DFT results

Si vacancy with added 4 H near the interface of SiO2 on the polar faces of 4H-SiC, 0.7 Å inside 4H-SiC from interface 1, SiO$_2$/4H-SiC on the (0001) Si face by r²SCAN (remark: one site in one model; one charge is only metastable; the defect moves or rebonds away from this site; includes a wider rearrangement of the stack; its depth differs with its charge; a broken-symmetry spin state; the same calculation in HSE06 missed its lab check) → thermodynamic charge-state transition energy (+3/+2) measured from the valence band top of 4H-SiC -1.90 eV